Task: estimate the PBEsol result for WGeSi (Cmcm, no. 63).
Answer: calculated electronic band gap 0.0 eV

Task: estimate the HSE06@PBE result for a sheet of Mo4Se7S (R3m) (2 layers).
Answer: calculated electronic band gap 1.7 eV